First-principles data

With PBEsol, we obtain for the (010) face of Cd$_{3}$S$_{2}$Se (Imm2) (12.6 Å thick layer) a CBM depth below vacuum of 4.5 eV.